Simulation summary

At the r2SCAN+SOC level, HfNb$_2$Se$_6$ in C2/m, no. 12 shows a mean density of states in a window of roughly ±0.2 eV centred on E$_F$ of 0.535 states/eV per atom.

At the DFT (PBEsol) level, LaY4Se5 in R-3m shows a heat of formation of -1.90 eV per atom.

According to HSE06 hybrid DFT, a (001) surface slab of Ba$_2$Sr$_2$Zn (thickness ≈ 13 Å, indices referred to the ordered cell, La substituted for the outermost Sr) has a mean density of states in a window of roughly ±0.2 eV centred on E$_F$ of 1.675 states/eV per atom.

At the DFT (PBEsol) level, the (110) facet of VPtGa in I4mm, no. 107 (5.9-Å-thick slab) shows a mean density of states in a window of roughly ±0.2 eV centred on E$_F$ of 0.776 states/eV per atom.

According to DD-r2SCANH, a neutral vanadium-on-Co antisite defect in half-Heusler VCoGe (calculated in a cell of 24 atoms) has a calculated maximum gap around the Fermi energy of 0.456 eV and a calculated HOMO-LUMO energy gap ΔE$_{HL}$ of 0.456 eV.

At the HSE06 hybrid DFT level, Zr incorporated on the Ti sublattice in Ti$_2$V$_2$GaS$_8$ in Imm2, no. 44 (substitution level 1/4) (remark: doubtful: the cells may be in different spin or electronic states, so their differences needn't come from the stated change) shows a total magnetic moment per cell of 10 μ_B and a largest local spin magnetic moment μ$_{spin}$ of 2.078 μ_B.

At the AM05 level, Bi incorporated on the Co sublattice in CoSn$_2$ in I4/mcm, no. 140 (substitution level 1/8) (remark: doubtful: it includes the strain energy of another functional's geometry) shows a substitutional energy of 3.22 eV.

According to r2SCAN meta-GGA, the (101) facet of VCr$_4$Al in P4/mmm, no. 123 (8.2-Å-thick slab) (remark: doubtful) has a calculated bandgap of 0.00 eV.

At the DFT-LDA level, Sb substituting for Te (next to 1 Ga and 2 In) in a sheet of In2Ga4Te3S3 (16.7% Sb) (remark: doubtful) shows an E$_{vac}$ − E$_F$ of 5.67 eV.

At the rVV10 level, HfZrVTe$_2$Se$_4$ in P1, no. 1 shows a heat of formation of -0.88 eV per atom.

At the r2SCAN+SOC level, Hf$_3$Zr$_3$CN$_3$ in Cm, no. 8 shows a mean density of states in a window of roughly ±0.4 eV centred on E$_F$ of 0.472 states/eV per atom.

According to r2SCAN meta-GGA, Ba incorporated on the Sr sublattice in Sr$_2$MgAg in Fm$\bar{3}$m, no. 225 (substitution level 1/16) has a mean density of states in a window of roughly ±0.4 eV centred on E$_F$ of 0.794 states/eV per atom.